Computed values

crystal; symmetry; functional; result
ScNiAl4; Cmcm; r2SCAN meta-GGA; "Vzz at the Sc nucleus 2.57 ×10²¹ V/m²; asymmetry parameter η of the Sc EFG tensor 0.35; magnitude of e²qQ/h at the Sc site 13.7 MHz; highest NQR transition frequency for Sc 2.90 MHz; Vzz at the Ni nucleus 2.14 ×10²¹ V/m²; asymmetry parameter η of the Ni EFG tensor 0.92"
K4FeSe4; P42/nmc; r²SCAN+rVV10; "Vzz at the K nucleus 1.11 ×10²¹ V/m²; asymmetry parameter η of the K EFG tensor 0.38; magnitude of e²qQ/h at the K site 1.61 MHz; highest NQR transition frequency for K 0.825 MHz; Vzz at the Fe nucleus 1.41 ×10²¹ V/m²; asymmetry parameter η of the Fe EFG tensor 0.00"
K3Ag2CeCl9; P-3m1; r²SCAN+rVV10; "Vzz at the Ag nucleus 0.54 ×10²¹ V/m²; asymmetry parameter η of the Ag EFG tensor 0.00"
Y5RuAu2; Pbam; r2SCAN meta-GGA; "Vzz at the Ru nucleus -15.4 ×10²¹ V/m²; asymmetry parameter η of the Ru EFG tensor 0.86; magnitude of e²qQ/h at the Ru site 171 MHz; highest NQR transition frequency for Ru 46.3 MHz"
SrAlB3O6F2; P21/c; r2SCAN meta-GGA; "Vzz at the Sr nucleus -5.35 ×10²¹ V/m²; asymmetry parameter η of the Sr EFG tensor 0.93; magnitude of e²qQ/h at the Sr site 39.5 MHz; highest NQR transition frequency for Sr 6.09 MHz; Vzz at the Al nucleus -1.03 ×10²¹ V/m²; asymmetry parameter η of the Al EFG tensor 0.39"
Ca2IrGe2; P4/mbm; r2SCAN meta-GGA; "Vzz at the Ca nucleus -1.75 ×10²¹ V/m²; asymmetry parameter η of the Ca EFG tensor 0.07; magnitude of e²qQ/h at the Ca site 1.72 MHz; highest NQR transition frequency for Ca 0.369 MHz; Vzz at the Ge nucleus 5.28 ×10²¹ V/m²; asymmetry parameter η of the Ge EFG tensor 0.61"
La4IrAg2; C2/m; r2SCAN meta-GGA; "Vzz at the Ag nucleus 7.11 ×10²¹ V/m²; asymmetry parameter η of the Ag EFG tensor 0.19"
LuPt2Be; Cmcm; r2SCAN meta-GGA; "Vzz at the Lu nucleus 7.99 ×10²¹ V/m²; asymmetry parameter η of the Lu EFG tensor 0.90; magnitude of e²qQ/h at the Lu site 674 MHz; highest NQR transition frequency for Lu 132 MHz; Vzz at the Be nucleus -0.30 ×10²¹ V/m²; asymmetry parameter η of the Be EFG tensor 0.08"
Sc3CrMn8; P1; r2SCAN meta-GGA; "Vzz at the Cr nucleus -1.09 ×10²¹ V/m²; asymmetry parameter η of the Cr EFG tensor 0.11; magnitude of e²qQ/h at the Cr site 3.96 MHz; highest NQR transition frequency for Cr 1.98 MHz"
Sr3RhAg2; Pnma; r2SCAN meta-GGA; "Vzz at the Rh nucleus 4.96 ×10²¹ V/m²; asymmetry parameter η of the Rh EFG tensor 0.36"
CsKSnSeS2; C2/m; r²SCAN+rVV10; "Vzz at the Cs nucleus 4.83 ×10²¹ V/m²; asymmetry parameter η of the Cs EFG tensor 0.25; magnitude of e²qQ/h at the Cs site 0.400 MHz; highest NQR transition frequency for Cs 0.085 MHz; Vzz at the K nucleus -0.59 ×10²¹ V/m²; asymmetry parameter η of the K EFG tensor 0.43"
Sr2Pt3Al5; Ibam; r2SCAN meta-GGA; "Vzz at the Sr nucleus 1.71 ×10²¹ V/m²; asymmetry parameter η of the Sr EFG tensor 0.01; magnitude of e²qQ/h at the Sr site 12.6 MHz; highest NQR transition frequency for Sr 2.10 MHz"
PdC10N2H10Cl4; C2/m; r²SCAN+rVV10; "Vzz at the N nucleus 1.71 ×10²¹ V/m²; asymmetry parameter η of the N EFG tensor 0.13; magnitude of e²qQ/h at the N site 0.845 MHz; highest NQR transition frequency for N 0.661 MHz; Vzz at the Cl nucleus 17.0 ×10²¹ V/m²; asymmetry parameter η of the Cl EFG tensor 0.06"
Co2Ni; Cmcm; r2SCAN meta-GGA; "Vzz at the Co nucleus -0.56 ×10²¹ V/m²; asymmetry parameter η of the Co EFG tensor 0.46; magnitude of e²qQ/h at the Co site 5.69 MHz; highest NQR transition frequency for Co 1.19 MHz; Vzz at the Ni nucleus -0.30 ×10²¹ V/m²; asymmetry parameter η of the Ni EFG tensor 0.85"
Sc3MoRu4; R-3m; r2SCAN meta-GGA; "Vzz at the Mo nucleus -1.05 ×10²¹ V/m²; asymmetry parameter η of the Mo EFG tensor 0.00; magnitude of e²qQ/h at the Mo site 0.559 MHz; highest NQR transition frequency for Mo 0.168 MHz"
LaMgSb2; P4/nmm; r²SCAN+rVV10; "Vzz at the La nucleus -1.01 ×10²¹ V/m²; asymmetry parameter η of the La EFG tensor 0.00; magnitude of e²qQ/h at the La site 5.05 MHz; highest NQR transition frequency for La 1.08 MHz; Vzz at the Mg nucleus -0.19 ×10²¹ V/m²; asymmetry parameter η of the Mg EFG tensor 0.00"